DFT results

PBEsol+D3(BJ) predicts that Zn₃MgSeTe₃ (Pmm2) has an effective mass of electrons of 0.11 m0.